Calculations on 27R-SiC with GFN1-xTB (tight binding) yield an electron effective mass m* of 0.58 m₀. Experiment gives SiC (α, P63mc) an electron mass of 0.6 m_e (averaged effective mass).
With TASK, we obtain for trigonal Ba₂PbS₃ (barium lead sulfide) in P-3m1 an electron effective mass m* of 0.51 m₀.
With MS2, we obtain for ZrMnIrGe in F-43m an electron effective mass m* of 2.38 m₀.
With r2SCAN+D4, we obtain for triclinic Zn₃P₂O₈ in P-1 (-2.25% uniaxial strain along [010], other dimensions held) an electron effective mass m* of 0.43 m₀.
Calculations on Cs₂NaScCl₆ double perovskite with DFT-LDA (remark: doubtful: the result may have an error that comes from the set-up or the analysis) yield an electron effective mass m* of 2.01 m₀.
With r2SCAN meta-GGA, we obtain for Na3TeF in Pm-3m (+1.5% biaxial strain in the (001) plane, other dimensions held) an electron effective mass m* of 0.26 m₀.
Calculations on rhombohedral Lu₂CCl₂ in R-3m (at 1 GPa) with PBEsol+D3(BJ) yield an electron effective mass m* of 0.42 m₀.
Calculations on tetragonal In₂CS in I-42d (+4.5% uniaxial strain along [110]) with TASK yield an electron effective mass m* of 0.12 m₀.
Calculations on monoclinic MgAlInS₂Te₂ in C2 with r2SCAN meta-GGA yield an electron effective mass m* of 0.28 m₀.
With r2SCAN meta-GGA, we obtain for monoclinic Al₅BN₅P in Cm an electron effective mass m* of 0.32 m₀.
With r2SCAN meta-GGA, we obtain for trigonal Cd₇BeS₆Se₂ in P3m1 an electron effective mass m* of 0.16 m₀.
Calculations on monoclinic Ca₂CrTaO₆ (calcium chromium tantalum oxide) in C2/m with DFT (PBEsol) yield an electron effective mass m* of 0.70 m₀.
Calculations on monoclinic C₂H₆N₄Se₂ in P2₁/c (at 1.5 GPa) with r2SCAN+D3(BJ)-ATM yield an electron effective mass m* of 2.92 m₀.
With rev-vdW-DF2, we obtain for monoclinic Hf₂Zr₂S₅Se₃ in Pm an electron effective mass m* of 0.42 m₀.
Calculations on tetragonal CSe₂ in P4₂/mnm (at 4 GPa) with DFT-LDA yield an electron effective mass m* of 0.56 m₀.
With r2SCAN meta-GGA, we obtain for monoclinic InAl₂BAs₄ in Cm (remark: doubtful: the gap is so narrow that the bands may be inverted) an electron effective mass m* of 0.19 m₀.